Computed values

r²SCAN+rVV10 predicts that MgAl<sub>2</sub>Se<sub>2</sub>S<sub>2</sub> (No. 166) (for T = 600 K) has a median heat-carrier speed in the most thermally conductive direction of 2.3 km/s and a median lifetime of the phonons responsible for heat conduction along the easiest heat-flow direction of 8.6 ps.

r²SCAN+U predicts that InMoO<sub>4</sub> (No. 15) (for T = 300 K) has a median v<sub>g</sub> of heat-carrying phonons along the direction of lowest κ of 1.8 km/s and a median lifetime of heat-carrying phonons along the direction of lowest thermal conductivity of 5.2 ps.

DFT (r2SCAN) gives AgPdF6 (P-1) (at 300 K) a median heat-carrier speed in the most thermally conductive direction of 1.8 km/s and a median lifetime of the phonons responsible for heat conduction along the easiest heat-flow direction of 4.2 ps.

DFT (r2SCAN) gives ZnAl<sub>2</sub>SiO<sub>6</sub> (No. 15) (for T = 600 K) a median heat-carrier speed in the most thermally conductive direction of 2.8 km/s and a median lifetime of the phonons responsible for heat conduction along the easiest heat-flow direction of 2.9 ps.

DFT (r2SCAN) gives RbIn(SeO3)2 (Pnma) (at 300 K) a median heat-carrier speed in the most thermally conductive direction of 1.7 km/s and a median lifetime of the phonons responsible for heat conduction along the easiest heat-flow direction of 3.9 ps.

r²SCAN+U predicts that Ba<sub>3</sub>CoScO<sub>6</sub> (No. 167) (for T = 300 K) has a median v<sub>g</sub> of heat-carrying phonons along the direction of lowest κ of 2.2 km/s and a median lifetime of heat-carrying phonons along the direction of lowest thermal conductivity of 18 ps.

DFT (r2SCAN) predicts that MgPt(BO3)2 (R-3) (at 300 K) has a median heat-carrier speed in the most thermally conductive direction of 3.0 km/s and a median lifetime of the phonons responsible for heat conduction along the easiest heat-flow direction of 24 ps.

DFT (r2SCAN) predicts that SrMn2AsP (I4mm) (at 600 K) has a median heat-carrier speed in the most thermally conductive direction of 1.6 km/s and a median lifetime of the phonons responsible for heat conduction along the easiest heat-flow direction of 2.6 ps.